Calculated properties

HISS + transition-state theory with a kT/h prefactor run on C DB with three Si nearest neighbours near the interface of SiO2/4H-SiC, polar faces, 0.8 Å into the 4H-SiC from interface 2, the C face, (000-1), of 4H-SiC against SiO2, total charge 0, reaction: C• + H2 → C-H + H (remark: one path at one site in one model; the products have a lower arrangement; the same calculation in HSE06 missed its lab check) finished: log10 of the ZPE-corrected reverse rate constant in s⁻¹ at 125 °C = 10.8, log10 of the ZPE-corrected reverse rate constant in s⁻¹ at 400 °C = 11.9
r²SCAN+rVV10 run on (001)-oriented CuCl2 surface, top Cu atom (originally bonded to 4 Cl) carrying 2 I (the surface has 2 Cl fewer), 1.67 nm² cell (remark: a lower magnetic state may exist) finished: Bader net atomic charge (NAC) of Cu = 0.80 e, total Bader charge on the ligands = -0.38 e, outward shift of the Cu atom = 0.19 angstrom, bond length from the Cu atom to its nearest bonded surface atom = 2.26 angstrom, number of bonds still linking the Cu atom to the surface = 2
DFT-PBEsol run on wurtzite GaN (P63mc), V_Ga-mediated In_Ga diffusion, path: the lowest for long-range travel within one plane, charge -3 (remark: a rival form or path lies close; not checked against measurements) finished: lowest principal value of the elastic dipole difference, saddle point minus orientation-averaged ground state (positive = expansive) = -11.3 eV, intermediate principal value of the saddle-point elastic dipole tensor relative to the orientation-averaged ground state (positive = expansive) = -3.3 eV, max. principal value of the migration dipole tensor, transition state minus orientational average of the ground state (> 0 for expansion) = 5.0 eV
PBE0-D3(BJ)//ωB97X-D3(BJ) run on insertion reaction SiCl(CH3)3 + SiCl2 → CH3Si(CH3)2SiCl3 in the gas phase finished: enthalpy change from reactants to products at 298 K = -148.5 kJ mol⁻¹
LAK ΔSCF on r²SCAN geometries run on amorphous InGaZnO4 of low density (5.24 g/cm³), Ga atom (neighbours O at 1.83, 1.83, 1.85 and 1.92 Å; nearest metal Zn at 3.02 Å), defect-free, quenched sample 6 (remark: not checked against measurements; a learned potential made the glass) finished: Ga 2p core-level shift (CLS) from the mean Ga binding energy in the pristine film = -0.16 eV
r²SCAN on r²SCAN+rVV10 geometries run on H/Ru(0001) (1 ML, fcc hollow), C atom (in C6H16N, which has no bond to the surface; bonded to 3 H and C; one of 3 alike) of reacted NEt3 (turned into C6H16N (with H from the slab, with no bond to the surface)), coverage 0.99 per nm² (remark: other products may be lower; the hole is probably overscreened in this small cell; a charge-transfer final state, so the main line may lie higher) finished: Bader charge on core-ionised C, counting the hole's positive charge = -1.16 e, core-hole-induced increase in the adsorbate's Bader electron count (overestimates CT) = 0.47
HSE06 (partly with r²SCAN force constants) + T-matrix and Boltzmann transport run on monoclinic ZrO2, Ga substituting for Zr (Ga_Zr), charge -1, no free-carrier scattering, 1e20 defects/cm³ (remark: the same calculation in r2SCAN missed its lab check on dopants that give free carriers; the defect's scattering is probably a little low; the host's anharmonic force constants fit less well than usual) finished: average phonon-defect scattering rate at 1.5 THz = 1.9 ns⁻¹, average phonon-defect scattering rate at 2 THz = 7.5 ns⁻¹, average phonon-defect scattering rate at 3 THz = 84 ns⁻¹, average phonon-defect scattering rate at 4 THz = 94 ns⁻¹, average phonon-defect scattering rate at 6 THz = 80 ns⁻¹, average phonon-defect scattering rate at 8 THz = 110 ns⁻¹
DFT-r2SCAN run on hexagonal InN, interstitial Fe (Fe_i) (remark: a lower state may be missing) finished: N_unpaired (q = +3) = 5, N_unpaired (q = +2) = 4, on-site magnetic moment of Fe in the +3 charge state, integrated over the PAW sphere = 3.58 Bohr magnetons, on-site magnetic moment of Fe in the +2 charge state, integrated over the PAW sphere = 3.24 Bohr magnetons
a collision-limit estimate on r²SCAN-D4//PBE0-D3(BJ) run on gas-phase reaction MnEt(CO)5 → Mn(CO)5 + Et (remark: not checked against measurements) finished: log₁₀ of the upper-bound high-pressure-limit rate coefficient in s⁻¹ at 200 °C = 2.6, log₁₀ of the upper-bound high-pressure-limit rate coefficient in s⁻¹ at 300 °C = 5.6, log₁₀ of the upper-bound high-pressure-limit rate coefficient in s⁻¹ at 400 °C = 7.7
r²SCAN+rVV10 run on chlorinated m-HfO2(-111), terminal Cl 2.3 nm⁻², bridging Cl 6.9 nm⁻², etch step *HfCl2 + *O + HF(g) + H2O(g) → *HfCl2-F + *O-H + H2O(g) (HF splitting its H-F bond over HfCl2 and O, with H2O as the proton's relay), at a site where one Hf atom starts bonded to O at 1.98, O at 2.03, O at 2.06, O at 2.17, O at 2.31, Cl at 2.42, Cl at 2.73 Å, 1.31 nm² cell (remark: not checked against measurements; a barrierless path may exist; a higher saddle may lie on the way; includes the strain of a crowded layer) finished: activation energy from the adsorbed state = 1.11 eV, E_TS − E_separated reactants = 0.21 eV, reverse activation barrier relative to the adsorbed products = 0.04 eV
scalar-relativistic r²SCAN run on isolated neutral K–Mn atom pair, lowest electronic state found, positive if the Mn end is positive finished: electric dipole moment at an internuclear distance of 0.2 Å = -3.54 D, electric dipole moment at an internuclear distance of 0.25 Å = -3.91 D, electric dipole moment at an internuclear distance of 0.3 Å = -4.57 D, electric dipole moment at an internuclear distance of 0.35 Å = -3.46 D, electric dipole moment at an internuclear distance of 0.4 Å = -2.98 D, electric dipole moment at an internuclear distance of 0.45 Å = -2.83 D
a collision-limit estimate on r²SCAN-D4//PBE0-D3(BJ) run on gas-phase reaction Si(OMe)3(hfac) → Si(OMe)3 + hfac, hfac: hexafluoroacetylacetonato (remark: not checked against measurements) finished: log₁₀ of the upper-bound high-pressure-limit rate coefficient in s⁻¹ at 200 °C = -26.9, log₁₀ of the upper-bound high-pressure-limit rate coefficient in s⁻¹ at 300 °C = -18.5, log₁₀ of the upper-bound high-pressure-limit rate coefficient in s⁻¹ at 400 °C = -12.6
ωB97M-V/SMD//B3LYP-D4 run on first transition state in the aqueous cleavage of the Si-O bond of SiF2-O in the ring SiF2O(SiH2O)2 (a cluster model of strained SiO2) by HF2⁻, 3 further explicit waters, etchant at 1 mol/L, associative path; at this point: Si-F forms finished: Wiberg bond index of the Si–O bond to the leaving group = 0.73, intrinsic atomic orbital (IAO) charge on the Si center = 2.02 e, leaving-oxygen IAO charge = -1.02 e, Si-F Wiberg bond order (forming bond) = 0.17
DFT-r2SCAN run on Rh (Fm-3m), Nb_Rh at the (111) intrinsic stacking fault (remark: this method missed its lab check) finished: change in fault energy per 1% of sites, estimated for a dilute random solid solution = -17.5 mJ/m²
optB88-vdW//rev-vdW-DF2 run on OCCHCO adsorbed on the Co(0001) surface (remark: the same calculation in rev-vdW-DF2 missed its lab check) finished: formation energy referenced to gas-phase H2O, CH4 and H2 = 4.15 eV
r²SCAN-D4//ωB97X-D3(BJ) run on gas-phase dissociative electron attachment e⁻ + GeH3(NMe2) → GeH3⁻ + NMe2 (remark: not checked against measurements) finished: minimum energy thermochemically required for the reaction at 0 K = 1.15 eV
rev-vdW-DF2//r²SCAN+rVV10 run on atomic S adsorbed on bare Ge(100), with buckled dimers (p(2×2)), coverage 0.78 per nm² (remark: the same calculation in r2SCAN+rVV10 missed its lab check) finished: ΔE_ads (negative means binding) = -3.90 eV
ωB97M(2)//PBE0-D3(BJ) run on the gas-phase reaction Rh(C5Me5)(cod) → Rh(cod) + C5Me5, cod: 1,5-cyclooctadiene (remark: not checked against measurements; far from the other functionals) finished: bond dissociation enthalpy, ΔH_298 = 439.8 kJ mol⁻¹
DFT-HSE06 run on beta-Ga2O3, interstitial H (H_i), in the lowest form on its migration path (remark: not checked against measurements) finished: relaxation volume for q = +1, E_F at the VBM = 2.9 Å³, V_rel (q = +1, E_F = CBM) = 10.3 Å³
r²SCAN ΔSCF on r²SCAN+rVV10 geometries run on bare Cu(111), surface Cu atom (bonded to 9 Cu, and to F of the adsorbate; level with the adsorbate-free surface's top heavy atom; one of 6 alike) beside reacted SF6 (split into F3S (with no bond to the surface) and 3 × F (on Cu)), coverage 1.14 per nm² (remark: its lab check passed, but had no case like this; other products may be lower) finished: Cu 2p3/2 XPS peak position on a Fermi-referenced binding-energy scale calibrated with one measured line = 932.41 eV, Cu 2p3/2 relative binding energy (substrate line set to zero) = -0.39 eV, initial-state part of BE(Cu 2p3/2) − BE(substrate Cu 2p3/2) = -0.47 eV, relaxation contribution to the Cu 2p3/2 chemical shift with respect to the substrate peak = 0.08 eV
PBEsol at r²SCAN's lattice run on 4H-SiC, P substituting for Si next to a C interstitial (P_Si–C_i), 4H polytype, charge 0, Cs symmetry, local vibrational mode: the 2nd highest of 4, shared by the defect's C and P (remark: may lie within the host's longitudinal optical band) finished: ω_harm = 971 cm⁻¹
DD-PBE0 run on interstitial H in amorphous In-Ga-Zn oxide (In:Ga:Zn = 2:1:2), mean over sites (remark: a learned potential made the glass; not checked against measurements; leaves out levels buried in the valence band, so may be too shallow; some of its traps are shallow in r2SCAN, and may ionise in a larger cell) finished: filled Kohn-Sham defect level relative to the conduction band minimum (charge -1, as a hydroxyl beside two trapped electrons) = -1.43 eV
ωB97M-V with measured sublimation enthalpies and rev-vdW-DF2's formation energy of the solid run on reaction 2 Rh(CH2CHCH2)(CO)2(g) + 5 Al(CH3)3(g) → Rh2Al5(s) + 21/2 C2H2(g) + 4 CO(g) + 17 H2(g) (remark: this method missed its lab check) finished: ΔH_rxn(298 K) = 23.57 eV
DD-r²SCAN run on diamond cubic Si (Fd-3m), interstitial C next to interstitial O, net spin 1 μB at charge +1 and 0 μB at charge 0 (remark: such values missed their lab check) finished: luminescence band width at 0 K for capture of an electron by the defect with charge +1 = 0.14 eV, PL band width W(0 K) for hole capture by the 0 state = 0.14 eV